Li3 Pa1 S4 (P2/c), Mo dopant on a Pa site; r2SCAN, against HSE06's band edges; defect donor level below the conduction band edge 1.50 eV; acceptor transition level relative to the valence band maximum 1.63 eV; deepest defect level measured from the nearest band edge 1.28 eV; peak emission energy E_em of the defect 0.99 eV; classical capture barrier height in the configuration coordinate diagram 0.48 eV